EAM (force field) predicts that NiW8 [I4/mmm] (remark: without LO-TO splitting) has a highest-frequency Γ mode without LO–TO splitting of 211 cm⁻¹. MACE-MPA-0 (machine-learned potential) gives Nb4CoPtAl6 [#164] a V/N of 16 Å^3/atom.